Computed values

hafnium titanium tungsten nitride HfTiW4N2 (P4mm), 1 + 1 superlattice by hybrid DFT (HSE06) -> density of states within about 0.4 eV of the Fermi level 0.450 states/eV per atom
lanthanum zirconium silicide LaZr2Si (Cmcm) by r2SCAN+D3(BJ) -> density of states within about 0.4 eV of the Fermi level 1.098 states/eV per atom
intermetallic YGa2 (C2/m) by vdW-DF-C09 -> density of states within about 0.4 eV of the Fermi level 0.470 states/eV per atom
Ga2Ni2IrRuLi2 (P-4m2), 2 + 2 superlattice by DFT (r2SCAN) -> density of states within about 0.4 eV of the Fermi level 0.530 states/eV per atom
Co2Mn2SiGe (P-6m2), 1 + 1 superlattice by DFT-PBEsol -> density of states within about 0.4 eV of the Fermi level 0.797 states/eV per atom, spin polarisation near the Fermi level -14.69 %, largest spin moment on one atom 2.289 μB, magnetocrystalline anisotropy (positive for an easy axis) -0.027 meV/atom, magnetocrystalline anisotropy per volume (positive for an easy axis) -0.379 MJ/m³, orbital moment of the most magnetic element 0.013 μB
intermetallic SrLiIn2Sn (I4mm) by vdW-DF-cx -> density of states within about 0.4 eV of the Fermi level 0.226 states/eV per atom
PtSrSi2Ge (I4mm) by DFT (r2SCAN) -> density of states within about 0.4 eV of the Fermi level 0.280 states/eV per atom
titanium tantalum vanadium germanide TiTaV2Ge2 (P4mm) by DFT (r2SCAN) -> density of states within about 0.4 eV of the Fermi level 0.470 states/eV per atom